Computed values

We ran r2SCAN ΔSCF on r2SCAN+rVV10 geometries on a surface Si atom (bonded to H and 2 Si, and to Al of the adsorbate; 0.2 Å above the adsorbate-free surface's top heavy atom) beside reacted AlMe2(OiPr) (inserted into a surface Si-Si bond) on Si(100)-(2×1):H with H–Si–Si–H dimers (surface coverage 0.85 nm⁻²) (remark: its lab check passed, but had no case like this; other products may be lower) and found that its Si 2p3/2 core ionization energy (relative to the vacuum level of the surface with no adsorbate, calibrated using one experimental peak) is 103.51 eV, its Si 2p3/2 BE shift from the substrate signal is -0.34 eV, its Si 2p3/2 CLS in the initial-state approximation, relative to the substrate peak is -0.66 eV and its core-hole screening contribution to the Si 2p3/2 BE shift relative to the substrate signal is 0.32 eV.
When a surface Si atom (bonded to 4 O, and to S of the adsorbate; 1.5 Å below the adsorbate-free surface's top heavy atom) beside intact adsorbed PhSH on dried non-crystalline SiO2 with strained, surface-exposed Si and free OH at an areal density of 1.4 nm⁻² (surface coverage 0.69 nm⁻²) is calculated with r2SCAN ΔSCF on r2SCAN+rVV10 geometries (remark: its lab check passed, but had no case like this; one small patch, and a learned potential made the glass; the surface is metastable, as it has a lower form), the Si 2p3/2 core ionization energy (relative to the vacuum level of the surface with no adsorbate, calibrated using one experimental peak) is 109.20 eV, the Si 2p3/2 BE shift from the substrate signal is 0.39 eV, the Si 2p3/2 CLS in the initial-state approximation, relative to the substrate peak is 0.89 eV and the core-hole screening contribution to the Si 2p3/2 BE shift relative to the substrate signal is -0.50 eV.